Computed values

According to transition-state theory on r2SCAN+rVV10, the reaction Mo(CO)6 → Mo(CO)5* + CO at a full inhibitor layer of benzenethiol (bound by PhSH + NH2* → C6H5S* + NH3; 3.4 per nm²), less one molecule per cell, on non-crystalline Si₃N₄ with 4.3 surface NH₂ and 4.3 surface NH per square nanometer (lateral cell area 1.16 nm², under 10 Pa of gas) (remark: not checked against measurements; an unconfirmed saddle; its edge-sharing tetrahedra may be unusually reactive; one patch of a glass that a learned potential made; the slab has a lower form; with estimated vibrations) has a kB T² d ln k/dT for the reaction from the adsorbed state at 250 °C of 1.35 eV, a log10 of the first-order pre-exponential factor for reaction of the adsorbed species in s⁻¹ at 250 °C of 11.8, a log10 of the rate constant from the adsorbed state in s⁻¹ at 250 °C of -1.2, a log kb (base 10, backward reaction, s⁻¹) at 250 °C of 4.4 and a log10 of the reactive sticking probability at 250 °C of -14.0.

At the transition-state theory on optB88-vdW//r2SCAN+rVV10 level, the reaction HfCl4 → HfCl3* + Cl* at a full inhibitor layer of 1,2,4-triazole (bound by triazole → C2H2N3* + ½ H2; 5.4 per nm²), less one molecule per cell, on bare copper(111) (lateral cell area 1.48 nm², under 10 Pa of gas) (remark: not checked against measurements; the inhibitors move aside, over an unknown barrier; with estimated vibrations) shows a kB T² d ln k/dT for the reaction from the adsorbed state at 250 °C of 0.22 eV, a log10 of the rate constant from the adsorbed state in s⁻¹ at 250 °C of 11.0, a log kb (base 10, backward reaction, s⁻¹) at 250 °C of 11.5 and a log10(r_fwd / s⁻¹) per site at 250 °C, reverse reaction neglected of 4.1.

At the transition-state theory on r2SCAN+rVV10 level, the reaction O-H* + HfCl4 → O-HfCl3* + HCl on Cu₂O(100) with a bridging OH density of 5.6 nm⁻², as a model of the native oxide on Cu (lateral cell area 1.43 nm², under 10 Pa of gas) (remark: this method missed its lab check on sticking probabilities; with estimated vibrations) shows a kB T² d ln k/dT for the reaction from the adsorbed state at 250 °C of 0.83 eV, a log10 of the first-order pre-exponential factor for reaction of the adsorbed species in s⁻¹ at 250 °C of 13.2, a log10 of the rate constant from the adsorbed state in s⁻¹ at 250 °C of 5.2, a log kb (base 10, backward reaction, s⁻¹) at 250 °C of 12.5 and a log10 of the reactive sticking probability at 250 °C of 0.0.

According to transition-state theory on rev-vdW-DF2//r2SCAN+rVV10, the reaction O-H* + MoO2Cl2 → O-MoO2Cl* + HCl at a full inhibitor layer of acetylacetone (enol) (bound by Hacac + OH* → C5H7O2* + H2O; 3.3 per nm²), less one molecule per cell, on amorphous HfO₂ with 6.7×10¹⁴ OH/cm² (lateral cell area 1.19 nm², under 10 Pa of gas) (remark: not checked against measurements; from a constrained structure, not a true saddle; one patch of a glass that a learned potential made; the products lie above the transition state; with estimated vibrations) has a kB T² d ln k/dT for the reaction from the adsorbed state at 400 °C of 0.31 eV, a log10 of the rate constant from the adsorbed state in s⁻¹ at 400 °C of 10.9 and a log10 of the reactive sticking probability at 400 °C of -1.3.

According to transition-state theory on rev-vdW-DF2//r2SCAN+rVV10, the reaction O-H* + SiH4 → O-SiH3* + H2 on amorphous SiO₂ with 4.1×10¹⁴ OH/cm² (lateral cell area 1.45 nm², under 10 Pa of gas) (remark: this method missed its lab check on sticking probabilities; one patch of a glass that a learned potential made; the slab has a lower form) has a kB T² d ln k/dT for the reaction from the adsorbed state at 250 °C of 1.31 eV, a log10 of the rate constant from the adsorbed state in s⁻¹ at 250 °C of -1.9, a log kb (base 10, backward reaction, s⁻¹) at 250 °C of -10.8 and a log10 of the reactive sticking probability at 250 °C of -14.1.

At the transition-state theory on r2SCAN+rVV10 level, the reaction O-H* + Hf(NMe2)4 → O-Hf(NMe2)3* + HNMe2 (Hf(NMe2)4 = tetrakis(dimethylamido)hafnium) at a full inhibitor layer of acetylacetone (enol) (bound by Hacac + OH* → C5H7O2* + H2O; 3.6 per nm²), less one molecule per cell, on amorphous Al2O3 with 7.2 OH per nm² (1.11 nm² cell, gas at 10 Pa) (remark: not checked against measurements; an unconfirmed saddle; one patch of a glass that a learned potential made; the slab has a lower form; with estimated vibrations) shows a kB T² d ln k/dT for the reaction from the adsorbed state at 250 °C of 1.25 eV, a log10 of the first-order pre-exponential factor for reaction of the adsorbed species in s⁻¹ at 250 °C of 7.6, a log10 of the rate constant from the adsorbed state in s⁻¹ at 250 °C of -4.5, a log kb (base 10, backward reaction, s⁻¹) at 250 °C of 10.4 and a log10 of the reactive sticking probability at 250 °C of -17.0.

According to transition-state theory on HSE06-D3(BJ)//r2SCAN+rVV10, the reaction O-H* + TiCl4 → O-TiCl3* + HCl at a full inhibitor layer of butanethiol (bound by BuSH + OH* → C4H9S* + H2O; 2.7 per nm²) on amorphous TiO₂ with 4.1×10¹⁴ OH/cm² (lateral cell area 1.46 nm², under 10 Pa of gas) (remark: not checked against measurements; an unconfirmed saddle; one patch of a glass that a learned potential made; with estimated vibrations) has a kB T² d ln k/dT for the reaction from the adsorbed state at 250 °C of 0.94 eV, a log10 of the rate constant from the adsorbed state in s⁻¹ at 250 °C of 4.0, a log kb (base 10, backward reaction, s⁻¹) at 250 °C of 12.8 and a log10 of the reactive sticking probability at 250 °C of 0.0.

At the transition-state theory on optB88-vdW//r2SCAN+rVV10 level, the reaction HfCp2Me2 → Hf(C5H5)2Me* + Me* (HfCp2Me2 = bis(cyclopentadienyl)dimethylhafnium) at a full inhibitor layer of butanal (bound by butanal → C4H7O* + ½ H2; 4.0 per nm²) on bare tungsten(110) (lateral cell area 1.48 nm², under 10 Pa of gas) (remark: not checked against measurements; from a constrained structure, not a true saddle; other bonds change too; the inhibitors move aside, over an unknown barrier; the top may be a constrained point on the way into the layer; with estimated vibrations) shows a kB T² d ln k/dT for the reaction from the adsorbed state at 250 °C of 0.33 eV, a log10 of the rate constant from the adsorbed state in s⁻¹ at 250 °C of 8.9 and a log10 of the reactive sticking probability at 250 °C of -3.8.

According to transition-state theory on r2SCAN+rVV10, the reaction Mo(NtBu)2(NMe2)2 → Mo(NtBu)2(NMe2)* + NMe2* (Mo(NtBu)2(NMe2)2 = bis(tert-butylimido)bis(dimethylamido)molybdenum) at a full inhibitor layer of acetylacetone (enol) (bound by Hacac → C5H7O2* + ½ H2; 3.4 per nm²) on pristine (100) surface of TiN (lateral cell area 1.78 nm², under 10 Pa of gas) (remark: not checked against measurements; from a constrained structure, not a true saddle; its electronic state is in doubt; with estimated vibrations) has a kB T² d ln k/dT for the reaction from the adsorbed state at 250 °C of 4.01 eV, a log10 of the first-order pre-exponential factor for reaction of the adsorbed species in s⁻¹ at 250 °C of 8.6 and a log10 of the rate constant from the adsorbed state in s⁻¹ at 250 °C of -30.1.

According to transition-state theory on optB88-vdW//r2SCAN+rVV10, the reaction Mo(C6H6)2 → C12H11Mo* + H* (by C-H scission) at a full inhibitor layer of (dimethylamino)trimethylsilane (bound by SiMe3(NMe2) → SiC5H14N* + ½ H2; 2.0 per nm²) on bare molybdenum(110) (lateral cell area 1.54 nm², under 10 Pa of gas) (remark: not checked against measurements; an unconfirmed saddle; the inhibitors move aside, over an unknown barrier; with estimated vibrations) has a kB T² d ln k/dT for the reaction from the adsorbed state at 250 °C of 0.98 eV, a log10 of the rate constant from the adsorbed state in s⁻¹ at 250 °C of 2.3 and a log kb (base 10, backward reaction, s⁻¹) at 250 °C of 1.8.

According to transition-state theory on HSE06-D3(BJ)//r2SCAN+rVV10, the reaction OH* + H2 → H* + H2O on amorphous MoO₃ with 4.1 OH/nm² (model of the native oxide on Mo) (lateral cell area 1.46 nm², under 10 Pa of gas) (remark: r2SCAN+rVV10 missed its lab check on barriers; a higher saddle may lie on the way; a lower path may exist; one patch of a glass that a learned potential made) has a kB T² d ln k/dT for the reaction from the adsorbed state at 250 °C of 1.42 eV, a log10 of the rate constant from the adsorbed state in s⁻¹ at 250 °C of -2.6, a log kb (base 10, backward reaction, s⁻¹) at 250 °C of 11.9 and a log10 of the reactive sticking probability at 250 °C of -18.5.

According to transition-state theory on rev-vdW-DF2//r2SCAN+rVV10, the reaction Si2H6 → SiH2(SiH3)* + H* on clean p(2×2)-reconstructed Si₀.₅Ge₀.₅(100) surface with asymmetric dimers (lateral cell area 1.22 nm², under 10 Pa of gas) (remark: this method missed its lab check on sticking probabilities; a lower path may exist; one random arrangement of the alloy) has a kB T² d ln k/dT for the reaction from the adsorbed state at 250 °C of 0.21 eV, a log10 of the rate constant from the adsorbed state in s⁻¹ at 250 °C of 9.2, a log kb (base 10, backward reaction, s⁻¹) at 250 °C of 0.0 and a log10(r_fwd / s⁻¹) per site at 250 °C, reverse reaction neglected of 2.1.